Calculated properties

When skutterudite-type nickel triphosphide (metal: Li, role: anode) is calculated with r2SCAN, the mean Li half-cell voltage on discharge to 0.05 V is 0.92 V, the specific capacity Q for Li at potentials ≥ 0.05 V is 1591 mAh/g and the volumetric change when discharged against lithium to a 0.05 V cut-off is 214 %.